{"formula": "elementary step CH2CHCCH2* + O* → CH2CHCCH* + OH* on Rh(211)", "xc": "harmonic transition-state theory on RPBE//rev-vdW-DF2", "log10(k_f/s⁻¹) at 200 °C, per site at unit coverages": 2.0, "log10(k_f/s⁻¹) at 300 °C, per site at unit coverages": 3.9, "log10(k_f/s⁻¹) at 400 °C, per site at unit coverages": 5.2, "log10 of the reverse reaction rate per site in s⁻¹ at unit coverages and 300 °C": -1.2}
{"formula": "the reaction C2* → 2 C* on Co/Si-terminated CoSi2(110)", "xc": "harmonic transition-state theory on RPBE//rev-vdW-DF2", "remark": "the surface itself rearranges", "log10 of the forward rate constant in s⁻¹ at 200 °C": -4.5, "log10 of the forward rate constant in s⁻¹ at 300 °C": -1.5, "log10 of the forward rate constant in s⁻¹ at 400 °C": 0.7, "log10 of the reverse reaction rate per site in s⁻¹ at unit coverages and 300 °C": 3.6}
{"formula": "the reaction SiH2OCH(CH2N(CH3)2)(CH3)* → SiHOCH(CH2N(CH3)2)(CH3)* + H* on Ni-terminated δ-Ni2Si(100) (axes b < a < c)", "xc": "harmonic transition-state theory on RPBE//rev-vdW-DF2", "log10 of the forward rate constant in s⁻¹ at 200 °C": 9.1, "log10 of the forward rate constant in s⁻¹ at 300 °C": 9.8, "log10 of the forward rate constant in s⁻¹ at 400 °C": 10.3, "log10 of the reverse reaction rate per site in s⁻¹ at unit coverages and 300 °C": 11.4}
{"formula": "Al(CH3)3I* + TaI4* → Al(CH3)2I* + Ta(CH3)I4* on Al3Ta(110) (Al termination)", "xc": "harmonic transition-state theory on optB88-vdW//rev-vdW-DF2", "remark": "the same calculation in rev-vdW-DF2 missed its lab check on barriers; only an estimate, as no saddle converged; further bonds break past the saddle", "log10(k_f/s⁻¹) at 200 °C, per site at unit coverages": -2.0, "log10(k_f/s⁻¹) at 300 °C, per site at unit coverages": 0.4, "log10(k_f/s⁻¹) at 400 °C, per site at unit coverages": 2.1, "log10 of the reverse reaction rate per site in s⁻¹ at unit coverages and 300 °C": 6.8}
{"formula": "the reaction SiHCl2* → SiHCl* + Cl* on Co/Si-terminated CoSi(100)", "xc": "harmonic transition-state theory on r2SCAN+rVV10//rev-vdW-DF2", "remark": "the same calculation in rev-vdW-DF2 missed its lab check on barriers; the slab's lower magnetic state isn't used", "log10 of the forward rate constant in s⁻¹ at 200 °C": 10.8, "log10 of the forward rate constant in s⁻¹ at 300 °C": 11.1, "log10 of the forward rate constant in s⁻¹ at 400 °C": 11.4, "log10 of the reverse reaction rate per site in s⁻¹ at unit coverages and 300 °C": 12.3}
{"formula": "dissociation of adsorbed SiCH3 into adsorbed CH3 and an adsorbed Si atom on Si-terminated NbSi2(10-12)", "xc": "harmonic transition-state theory on optB88-vdW//rev-vdW-DF2", "remark": "the same calculation in rev-vdW-DF2 missed its lab check on barriers; the surface itself rearranges", "log10 of the forward rate constant in s⁻¹ at 200 °C": -5.1, "log10 of the forward rate constant in s⁻¹ at 300 °C": -2.0, "log10 of the forward rate constant in s⁻¹ at 400 °C": 0.2, "log10 of the reverse reaction rate per site in s⁻¹ at unit coverages and 300 °C": 0.3}
{"formula": "H-transfer step from adsorbed CH2CC to the Ru(0001) surface, CH2CC* → CHCC* + H*", "xc": "harmonic transition-state theory on optB88-vdW//rev-vdW-DF2", "remark": "the same calculation in rev-vdW-DF2 missed its lab check on barriers", "log10 of the forward rate constant in s⁻¹ at 200 °C": 5.9, "log10 of the forward rate constant in s⁻¹ at 300 °C": 7.1, "log10 of the forward rate constant in s⁻¹ at 400 °C": 8.0, "log10 of the reverse reaction rate per site in s⁻¹ at unit coverages and 300 °C": 6.8}
{"formula": "decomposition of surface-bound N₂H₄ to 2 surface-bound NH₂ fragments on the Ir(111) facet", "xc": "harmonic transition-state theory on r2SCAN+rVV10//rev-vdW-DF2", "remark": "the same calculation in rev-vdW-DF2 missed its lab check on barriers", "log10 of the forward rate constant in s⁻¹ at 200 °C": 10.1, "log10 of the forward rate constant in s⁻¹ at 300 °C": 10.6, "log10 of the forward rate constant in s⁻¹ at 400 °C": 10.9, "log10 of the reverse reaction rate per site in s⁻¹ at unit coverages and 300 °C": -0.5, "log10 γ at 300 °C, γ = reaction probability per gas-surface collision": 0.0}